{"compound": "H–Si(100)(2×1) with one Si–H bond per dimer atom", "system": "surface Si atom (bonded to 3 Si, and to Hf of the adsorbate; 0.1 Å above the adsorbate-free surface's top heavy atom) beside the adsorbed product of the step Si-H* + Hf(OMe)4 → Si-Hf(OMe)3* + MeOH, coverage 0.85 per nm²", "method": "r2SCAN+rVV10", "remark": "the product may have lower forms", "lower end of the Si–Si bond-length range [Å]": 2.36, "longest Si–Si bond [Å]": 2.42, "bond length between surface Si and adsorbate Hf [Å]": 2.71}